Computed values

formula & case & functional & remark & E$_{vac}$ − E$_{VBM}$ [eV] \\
\hline
Hf3Zr2S10 & sheet & PBEsol & - & 6.32 \\
MoTe4Br & sheet, +2% uniaxial strain in its plane, at right angles to a shortest lattice vector & r²SCAN & - & 5.24 \\
Mg$_2$SnBr$_6$ & freestanding sheet, -3% in-plane biaxial strain & PBE & - & 6.24 \\
InGaS$_2$ & freestanding sheet, +3% in-plane uniaxial strain perpendicular to the shortest lattice vector & PBEsol & doubtful & 6.12 \\
SnSSe & freestanding sheet, +4.8% in-plane biaxial strain & SCAN & doubtful & 6.80 \\
MoTe2 & sheet & LDA & - & 5.09 \\
gallium telluride & freestanding sheet, same cell size and shape as GaSe & HSE06@PBE & - & 4.59 \\
BiSbTe$_3$ & freestanding sheet, +1.5% in-plane biaxial strain & PBEsol & - & 5.26 \\
WMo2Re2S10 & sheet, +3.6% biaxial strain in its plane & PBE & - & 4.99 \\
WSSe & freestanding sheet, uniaxial ε = +2% along the shortest lattice translation & r²SCAN & - & 5.59 \\
La$_2$OSe$_2$ & freestanding sheet & r²SCAN & - & 4.86 \\
cadmium chloride & freestanding sheet, +1% in-plane biaxial strain & PBEsol & - & 7.97 \\
ZrSe2 & sheet, on the lattice of SnSe2 & HSE06 & - & 6.31 \\
SnSe2 & sheet, +2% biaxial strain in its plane & PBE & - & 6.21 \\
molybdenum diselenide & freestanding sheet, same cell size and shape as MoS$_2$ & PBEsol & - & 5.19 \\
tin disulfide & freestanding sheet & HSE03 & - & 7.29 \\
WMoSe$_4$ & freestanding sheet & PBE0 & - & 5.97 \\
germanium selenide & freestanding sheet, +2% in-plane uniaxial strain perpendicular to the shortest lattice vector & PBEsol & - & 4.30 \\
In$_5$GaTe$_2$Se$_4$ & freestanding sheet, -1.5% in-plane biaxial strain & revPBE & doubtful & 5.08 \\
germanium dibromide & freestanding sheet & HSE06@PBE & - & 6.89 \\
SnPtS$_4$ & freestanding sheet & PBEsol & - & 6.07 \\
BaIn$_2$Te$_4$ & freestanding sheet & LDA & - & 5.79 \\
germanium phosphide & freestanding sheet & PBEsol+D3(BJ) & - & 5.61 \\
HfSTe & freestanding sheet & r²SCAN & - & 4.92 \\
BiSbSe$_3$ & freestanding sheet & MS2 & - & 5.62 \\
Ge$_2$SbScSe$_5$ & freestanding sheet, -1% in-plane biaxial strain & HSE06 & doubtful & 4.75 \\
gallium selenide & freestanding sheet & PBEsol & - & 5.88 \\
NiClI & freestanding sheet, +2.4% in-plane biaxial strain & LDA+U & doubtful & 5.65 \\
WMoS$_4$ & freestanding sheet, +1.5% in-plane biaxial strain & PBEsol+SOC & - & 5.76 \\
In3GaTe2Se2 & sheet, -1% uniaxial strain in its plane, at right angles to a shortest lattice vector & SCAN & doubtful & 5.84 \\
zirconium disulfide & freestanding sheet & LDA & - & 6.49 \\
SnGe$_3$Se$_4$ & freestanding sheet & PBE+SOC & doubtful & 4.41 \\